{"compound": "Cu2SiSeS2", "space_group": "Imm2", "system": "at 600 K", "method": "DFT (r2SCAN)", "phonon thermal conductivity along the a axis [W m⁻¹ K⁻¹]": 2.8, "κ_L,b [W m⁻¹ K⁻¹]": 2.0, "lattice thermal conductivity along the c axis [W m⁻¹ K⁻¹]": 1.8}
{"compound": "Sc3IrO6", "space_group": "R-3", "system": "at 600 K", "method": "DFT (r2SCAN)", "lattice thermal conductivity [W m⁻¹ K⁻¹]": 5.6, "isotopically pure lattice thermal conductivity [W m⁻¹ K⁻¹]": 5.6, "lattice thermal conductivity of a polycrystal with 100 nm grains [W m⁻¹ K⁻¹]": 4.2, "lattice contribution to the thermal diffusivity [mm²/s]": 1.7, "isochoric heat capacity per unit volume [MJ/(m³ K)]": 3.27, "anharmonic phonon line width in % of frequency (heat-capacity-weighted average)": 2.7}
{"compound": "Mn2VO5", "space_group": "C2/c", "system": "at 300 K", "method": "r2SCAN+U", "phonon thermal conductivity along the a axis [W m⁻¹ K⁻¹]": 4.8, "κ_L,b [W m⁻¹ K⁻¹]": 3.3, "lattice thermal conductivity along the c axis [W m⁻¹ K⁻¹]": 3.4}
{"compound": "LaNiO3", "space_group": "R-3c", "system": "at 300 K", "method": "r2SCAN+U", "remark": "metallic, and in good metals electrons carry most of the heat; the lattice part leaves out scattering by electrons, so may be too high", "phonon thermal conductivity along the a axis [W m⁻¹ K⁻¹]": 3.2, "κ_L,b [W m⁻¹ K⁻¹]": 3.2, "lattice thermal conductivity along the c axis [W m⁻¹ K⁻¹]": 4.3}
{"compound": "Sc2O2S", "space_group": "P-3m1", "system": "at 600 K", "method": "DFT (r2SCAN)", "lattice thermal conductivity [W m⁻¹ K⁻¹]": 6.8, "isotopically pure lattice thermal conductivity [W m⁻¹ K⁻¹]": 6.9, "lattice thermal conductivity of a polycrystal with 100 nm grains [W m⁻¹ K⁻¹]": 5.6, "lattice contribution to the thermal diffusivity [mm²/s]": 2.4, "isochoric heat capacity per unit volume [MJ/(m³ K)]": 2.89, "anharmonic phonon line width in % of frequency (heat-capacity-weighted average)": 2.8}
{"compound": "CdAs2", "space_group": "Pna21", "system": "at 300 K", "method": "r2SCAN+rVV10", "phonon thermal conductivity along the a axis [W m⁻¹ K⁻¹]": 4.6, "κ_L,b [W m⁻¹ K⁻¹]": 4.2, "lattice thermal conductivity along the c axis [W m⁻¹ K⁻¹]": 4.7}
{"compound": "RbBe2PH2", "space_group": "Cmcm", "system": "at 300 K", "method": "DFT (r2SCAN)", "lattice thermal conductivity [W m⁻¹ K⁻¹]": 5.1, "isotopically pure lattice thermal conductivity [W m⁻¹ K⁻¹]": 5.1, "lattice thermal conductivity of a polycrystal with 100 nm grains [W m⁻¹ K⁻¹]": 4.1, "lattice contribution to the thermal diffusivity [mm²/s]": 3.4, "isochoric heat capacity per unit volume [MJ/(m³ K)]": 1.50, "anharmonic phonon line width in % of frequency (heat-capacity-weighted average)": 2.4}
{"compound": "BaSi(BO3)2", "space_group": "R-3", "system": "at 600 K", "method": "DFT (r2SCAN)", "lattice thermal conductivity [W m⁻¹ K⁻¹]": 4.1, "isotopically pure lattice thermal conductivity [W m⁻¹ K⁻¹]": 4.1, "lattice thermal conductivity of a polycrystal with 100 nm grains [W m⁻¹ K⁻¹]": 3.5, "lattice contribution to the thermal diffusivity [mm²/s]": 1.3, "isochoric heat capacity per unit volume [MJ/(m³ K)]": 3.12, "anharmonic phonon line width in % of frequency (heat-capacity-weighted average)": 3.4}
{"compound": "Cd2Sn2AsP3", "space_group": "C2", "system": "at 300 K", "method": "r2SCAN+rVV10", "lattice thermal conductivity [W m⁻¹ K⁻¹]": 12, "isotopically pure lattice thermal conductivity [W m⁻¹ K⁻¹]": 12, "lattice thermal conductivity of a polycrystal with 100 nm grains [W m⁻¹ K⁻¹]": 4.2, "lattice contribution to the thermal diffusivity [mm²/s]": 8.1, "isochoric heat capacity per unit volume [MJ/(m³ K)]": 1.47, "anharmonic phonon line width in % of frequency (heat-capacity-weighted average)": 0.87}
{"compound": "Mg6GeO8", "space_group": "Fm-3m", "system": "at 300 K", "method": "DFT (r2SCAN)", "lattice thermal conductivity [W m⁻¹ K⁻¹]": 15, "isotopically pure lattice thermal conductivity [W m⁻¹ K⁻¹]": 15, "lattice thermal conductivity of a polycrystal with 100 nm grains [W m⁻¹ K⁻¹]": 9.0, "lattice contribution to the thermal diffusivity [mm²/s]": 4.9, "isochoric heat capacity per unit volume [MJ/(m³ K)]": 3.06, "anharmonic phonon line width in % of frequency (heat-capacity-weighted average)": 1.1}
{"compound": "MgP2", "space_group": "Cmce", "system": "at 300 K", "method": "DFT (r2SCAN)", "lattice thermal conductivity [W m⁻¹ K⁻¹]": 3.5, "isotopically pure lattice thermal conductivity [W m⁻¹ K⁻¹]": 3.5, "lattice thermal conductivity of a polycrystal with 100 nm grains [W m⁻¹ K⁻¹]": 2.6, "lattice contribution to the thermal diffusivity [mm²/s]": 1.8, "isochoric heat capacity per unit volume [MJ/(m³ K)]": 1.92, "anharmonic phonon line width in % of frequency (heat-capacity-weighted average)": 2.2}
{"compound": "Te-I", "system": "at 600 K", "method": "r2SCAN+rVV10", "phonon thermal conductivity along the a axis [W m⁻¹ K⁻¹]": 0.57, "κ_L,b [W m⁻¹ K⁻¹]": 0.57, "lattice thermal conductivity along the c axis [W m⁻¹ K⁻¹]": 1.2}
{"compound": "AgGaTe2", "space_group": "I-42d", "system": "at 300 K", "experiment": "thermal conductivity 1 W/(m K) (chalcopyrite, 300 K)", "method": "r2SCAN+rVV10", "lattice thermal conductivity [W m⁻¹ K⁻¹]": 1.6, "isotopically pure lattice thermal conductivity [W m⁻¹ K⁻¹]": 1.6, "lattice thermal conductivity of a polycrystal with 100 nm grains [W m⁻¹ K⁻¹]": 1.0, "lattice contribution to the thermal diffusivity [mm²/s]": 1.2, "isochoric heat capacity per unit volume [MJ/(m³ K)]": 1.33, "anharmonic phonon line width in % of frequency (heat-capacity-weighted average)": 3.3}
{"compound": "RbNdP4O12", "space_group": "C2/c", "system": "at 300 K", "method": "DFT (r2SCAN)", "lattice thermal conductivity [W m⁻¹ K⁻¹]": 1.3, "isotopically pure lattice thermal conductivity [W m⁻¹ K⁻¹]": 1.3, "lattice thermal conductivity of a polycrystal with 100 nm grains [W m⁻¹ K⁻¹]": 1.1, "lattice contribution to the thermal diffusivity [mm²/s]": 0.67, "isochoric heat capacity per unit volume [MJ/(m³ K)]": 1.92, "anharmonic phonon line width in % of frequency (heat-capacity-weighted average)": 3.0}
{"compound": "AuAsO2", "space_group": "C2", "system": "at 600 K", "method": "r2SCAN+rVV10", "lattice thermal conductivity [W m⁻¹ K⁻¹]": 1.1, "isotopically pure lattice thermal conductivity [W m⁻¹ K⁻¹]": 1.1, "lattice thermal conductivity of a polycrystal with 100 nm grains [W m⁻¹ K⁻¹]": 1.0, "lattice contribution to the thermal diffusivity [mm²/s]": 0.50, "isochoric heat capacity per unit volume [MJ/(m³ K)]": 2.24, "anharmonic phonon line width in % of frequency (heat-capacity-weighted average)": 6.5}
{"compound": "Ag2BiAlS4", "space_group": "Pmn2_1", "system": "at 300 K", "method": "DFT (r2SCAN)", "phonon thermal conductivity along the a axis [W m⁻¹ K⁻¹]": 0.97, "κ_L,b [W m⁻¹ K⁻¹]": 0.47, "lattice thermal conductivity along the c axis [W m⁻¹ K⁻¹]": 0.59}